Simulation summary

According to AM05, Te substituting for S in Ag2HgSiSSe3 (Cm) (1 in 4) (remark: doubtful: it includes the strain energy of another functional's geometry) has a substitution energy E_sub of 0.5 eV.
At the PET-OMAD-S (machine-learned potential) level, substitutional Ge on the In site in Au2InZn2 (I4/mmm) (sublattice concentration 1/5) shows a substitution energy E_sub of 0.6 eV.
At the TM level, substitutional Co on the Cu site in BCuS2 (I-42d) (sublattice concentration 1/8) (remark: doubtful: it includes the strain energy of another functional's geometry) shows a substitution energy E_sub of 0.7 eV.
At the PBEsol level, substitutional W on the Ta site in MgN4Sc2Ta (P2/m) (sublattice concentration 1/4) shows a substitution energy E_sub of 2.0 eV.
According to LDA, P substituting for Se in Cu3NbS3Se (R3m) (1 in 4) (remark: doubtful: it includes the strain energy of another functional's geometry) has a substitution energy E_sub of 1.7 eV.
According to r2SCAN, substitutional Ge on the Ga site in BGaO4Pb (Pnma) (sublattice concentration 1/4) has a substitution energy E_sub of 2.3 eV.
According to PBEsol+D3(BJ), substitutional B on the Sn site in cubic BaO3Sn (Pm-3m) (sublattice concentration 1/8) (remark: doubtful: it includes the strain energy of another functional's geometry) has a substitution energy E_sub of 2.5 eV.
At the AM05 level, substitutional Pt on the Ta site in fergusonite LuO4Ta (C2/c) (sublattice concentration 1/4) (remark: doubtful: it includes the strain energy of another functional's geometry) shows a substitution energy E_sub of 10.1 eV.
At the r2SCAN level, substitutional Au on the Pt site in AlCu3Pt4 (C2/m) (sublattice concentration 1/16) shows a substitution energy E_sub of 0.5 eV.
At the LDA level, substitutional Hg on the Al site in AlIrW6 (Pm-3) (sublattice concentration 1/4) (remark: doubtful: it includes the strain energy of another functional's geometry) shows a substitution energy E_sub of 2.5 eV.
According to SevenNet-0 (machine-learned potential), substitutional Zn on the Al site in Al3Cu3Ni2 (P-62m) (sublattice concentration 1/9) has a substitution energy E_sub of 0.8 eV.
According to r2SCAN, substitutional Ca on the Nb site in L21 AlNbRu2 (sublattice concentration 1/8) has a substitution energy E_sub of 3.3 eV.